At the HSE06 hybrid DFT level, wurtzite boron nitride ([11̄00], [112̄0] shear strain component = +2.25%) shows a softest optical mode frequency at q = 0 (negative if unstable) of 486.6 cm⁻¹.

According to r2SCAN meta-GGA, ordered Cd₂Sn₀.₅Si₀.₅O₄ in I4̄, no. 82 has a softest optical mode frequency at q = 0 (negative if unstable) of 43.81 cm⁻¹, an average high-frequency dielectric constant of 3.840 and a long-wavelength refractive index n_∞ averaged over polarisation directions of 1.960.

According to DFT (PBEsol), SrCu2Sn2 in C2/m has a softest optical mode frequency at q = 0 (negative if unstable) of 93.80 cm⁻¹.

According to HSE06 hybrid DFT, InTa₃B₈ in P6/mmm, no. 191 has a softest optical mode frequency at q = 0 (negative if unstable) of -44.63 cm⁻¹.

At the DFT (PBEsol) level, MgZn3Se3Te in Amm2 (-3% biaxial strain in the (001) plane) shows a softest optical mode frequency at q = 0 (negative if unstable) of 42.11 cm⁻¹.

According to PET-MAD-S 1.6+D3(BJ) (machine-learned potential), YTeBr in Pmmn, no. 59 (under biaxial strain of +1% in the (001) plane) has a softest optical mode frequency at q = 0 (negative if unstable) of 45.45 cm⁻¹.

According to r2SCAN meta-GGA, Sr₄SnTe₅ in I4/mmm, no. 139 has a softest optical mode frequency at q = 0 (negative if unstable) of -73.93 cm⁻¹.

According to r2SCAN meta-GGA, ordered Cd₀.₂₅Hg₀.₂₅Zn₀.₅Se in R3m, no. 160 has a softest optical mode frequency at q = 0 (negative if unstable) of 21.67 cm⁻¹.

At the PET-MAD-S 1.6 (machine-learned potential) level, BaCu₂As₂ in P4/mmm, no. 123 (same cell size and shape as BaPd₂As₂) shows a softest optical mode frequency at q = 0 (negative if unstable) of 65.02 cm⁻¹.

At the DFT (PBEsol) level, CuAl₃P₂Se₂ in P4̄m2, no. 115 shows a softest optical mode frequency at q = 0 (negative if unstable) of 59.70 cm⁻¹.

According to DFT (PBEsol), La3In2Si in P-3m1 has a softest optical mode frequency at q = 0 (negative if unstable) of 54.95 cm⁻¹.

According to DFT (PBEsol), Hf₂AlSi₂ in Immm, no. 71 (+1.6% (010) biaxial strain, out-of-plane dimension fixed) has a softest optical mode frequency at q = 0 (negative if unstable) of 87.36 cm⁻¹.

At the DFT (PBEsol) level, MnFe₂Co₃ in P4/mmm, no. 123 (under biaxial strain of -1.2% in the (110) plane) shows a softest optical mode frequency at q = 0 (negative if unstable) of 153.1 cm⁻¹.

At the r2SCAN meta-GGA level, AgZnPO₄ (silver zinc phosphate) in I4̄, no. 82 (+1.6% (001) biaxial strain, out-of-plane dimension fixed) shows a softest optical mode frequency at q = 0 (negative if unstable) of 69.17 cm⁻¹, an average high-frequency dielectric constant of 2.878, a long-wavelength refractive index n_∞ averaged over polarisation directions of 1.696 and a birefringence (n_e − n_o) of -0.015.

At the DFT (PBEsol) level, ScZr₄Mg in Cmmm, no. 65 shows a softest optical mode frequency at q = 0 (negative if unstable) of 31.98 cm⁻¹.

According to MACE-MPA-0 (machine-learned potential), NiAgAl4 in P4/mmm has a softest optical mode frequency at q = 0 (negative if unstable) of 127.0 cm⁻¹.

At the rVV10 level, ZrNbSe₄ in P2/m, no. 10 shows a softest optical mode frequency at q = 0 (negative if unstable) of 83.05 cm⁻¹.

At the r2SCAN meta-GGA level, L12 ZrAl3 in Pm-3m (at 6 GPa) shows a softest optical mode frequency at q = 0 (negative if unstable) of 237.0 cm⁻¹.

According to DFT (PBEsol), GaAl₂Sb₃ in Pmn2₁, no. 31 has a softest optical mode frequency at q = 0 (negative if unstable) of 43.66 cm⁻¹, an average κ_L at 300 K of 30.76 W/m·K and an average lattice thermal conductivity of the isotopically pure crystal at 300 K of 31.29 W/m·K.

According to PET-OMAD-S (machine-learned potential), FeNi₃Al₄ in P4/mmm, no. 123 (under biaxial strain of -1.2% in the (100) plane) has a softest optical mode frequency at q = 0 (negative if unstable) of 122.5 cm⁻¹.

According to DFT (PBEsol), Sc₂ZrN₂ in Immm, no. 71 has a softest optical mode frequency at q = 0 (negative if unstable) of 194.8 cm⁻¹, a λ of 0.308 and a mean free path of electrons at 300 K of 7.058 nm.

At the HSE06 hybrid DFT level, LaAg₂Si₂ in I4/mmm, no. 139 shows a softest optical mode frequency at q = 0 (negative if unstable) of 100.1 cm⁻¹.

At the MACE-MPA-0 (machine-learned potential) level, NbZrGe₂As₂ in P4mm, no. 99 shows a softest optical mode frequency at q = 0 (negative if unstable) of 106.3 cm⁻¹.

At the DFT-LDA level, MgZr₃N in Pm3̄m, no. 221 shows a softest optical mode frequency at q = 0 (negative if unstable) of 177.9 cm⁻¹.